First-principles data

crystal  symmetry  method  remark  net magnetization [μB/atom]
Ir₂HoSi  I4₁/amd  PBE  4f moments left out  0.00
FeLiCl₄  Fdd2  r2SCAN+U  -  0.00
SnK₄Te₄  P4̄2₁c  PBE  -  0.00
CeTi2B6  P6/mmm  PBE  -  0.00
PdK₂Br₅  C2/m  r2SCAN+rVV10  -  0.00
WBr₂F  C2/m  r2SCAN+rVV10  -  0.00
FeNb₃  Pm3̄n  PBE  -  0.00
SnLi₂Rb₂O₄  C2/m  HSE06  -  0.00